{"formula": "tetragonal NdCuIn3", "sg": "I4mm, no. 107", "xc": "r2SCAN", "volume per atom [A^3/atom]": 23.7}
{"formula": "orthorhombic RbZnAuTe2", "sg": "Cmme, no. 67", "case": "under biaxial strain of -1.2% in the (010) plane", "xc": "PBEsol", "volume per atom [A^3/atom]": 31.8}
{"formula": "tetragonal AlTi4W5", "sg": "P4/mmm, no. 123", "xc": "EAM (force field)", "remark": "doubtful: it relaxed to a cell whose proportions differ from the given one's by over 8%", "isotropic shear modulus μ (Hill approximation) [GPa]": 91.94, "E_Hill [GPa]": 243.7, "c11 [GPa]": 321.0, "c12 [GPa]": 188.5, "c13 [GPa]": 189.1, "c33 [GPa]": 320.0}
{"formula": "tetragonal In4BiSe3", "sg": "I4/mmm, no. 139", "xc": "HSE06", "calculated Eg [eV]": 0.00}
{"formula": "tetragonal In4Al2Sb3As3", "sg": "P-4m2, no. 115", "case": "(001)-plane biaxial strain: +2.4%, cell clamped out of plane", "xc": "PBEsol", "reflectivity at 589 nm [%]": 39.77, "real part of the complex refractive index at 589 nm": 3.858, "real part of the complex refractive index at 193 nm": 0.768, "optical constant k at λ = 193 nm": 2.093}
{"formula": "tetragonal HfCr4Al3", "sg": "P4/mmm, no. 123", "xc": "AM05", "magnetic moment [Bohr magnetons per atom]": 1.23}
{"formula": "orthorhombic HfZr2CoNi2Al3", "sg": "Amm2, no. 38", "xc": "PBEsol", "DOS within ~0.2 eV of EF [states/eV per atom]": 0.695}
{"formula": "tetragonal AgInGeSe4", "sg": "I-4, no. 82", "xc": "WC", "me* [mₑ]": 0.08}
{"formula": "orthorhombic perovskite calcium zirconate", "xc": "HSE06+BSE", "lowest direct exciton binding energy [eV]": 0.604, "optical gap (lowest bright exciton) [eV]": 5.098, "index of refraction at 589 nm (excitons included)": 2.096, "experiment": "refractive index = 2.05 (orthorhombic perovskite, at 589 nm, least principal value)"}
{"formula": "hexagonal YRh3Si2", "sg": "P6/mmm, no. 191", "xc": "r2SCAN", "a-axis lattice constant [Å]": 5.507, "c-axis length [Å]": 3.625, "volumetric mass density [g/cm³]": 7.915, "mean nearest-neighbour distance [Å]": 2.539}
{"formula": "CoNi3SiGe", "sg": "P-6m2", "xc": "MGGAC", "reflectivity at 589 nm [%]": 50.72, "real part of the complex refractive index at 589 nm": 2.342, "optical constant k at λ = 589 nm": 2.800, "real part of the complex refractive index at 193 nm": 2.244, "optical constant k at λ = 193 nm": 2.320}
{"formula": "CrIr7", "sg": "Fm-3m", "xc": "LDA", "DOS within ~0.2 eV of EF [states/eV per atom]": 0.874, "spin polarisation near the Fermi level [%]": 12.10, "isotropic shear modulus μ (Hill approximation) [GPa]": 248.9, "E_Hill [GPa]": 614.1, "c11 [GPa]": 648.0, "c12 [GPa]": 252.1}
{"formula": "orthorhombic Pd2CuSn", "sg": "Pmma, no. 51", "xc": "PET-MAD-S 1.6 (machine-learned potential)", "volume per atom [A^3/atom]": 15.5}
{"formula": "orthorhombic Ti2NbSb", "sg": "Ama2, no. 40", "case": "(001)-plane biaxial strain: -2.25%, cell clamped out of plane", "xc": "r2SCAN", "calculated Eg [eV]": 0.00}
{"formula": "monoclinic CuV3O8", "sg": "C2/m, no. 12", "case": "(010)-plane biaxial strain: +1%, cell clamped out of plane", "xc": "r²SCAN+D3(BJ)", "DOS within ~0.4 eV of EF [states/eV per atom]": 0.234, "spin polarisation near the Fermi level [%]": 16.42, "largest on-site spin moment [μB]": 0.780}
{"formula": "monoclinic WNb2Ge2Si4", "sg": "C2/m, no. 12", "case": "under uniaxial strain of +3% in the [001] direction", "xc": "PBEsol", "DOS within ~0.2 eV of EF [states/eV per atom]": 0.277, "strain energy [meV/atom]": 13.90, "tension-positive uniaxial stress [GPa]": 9.890}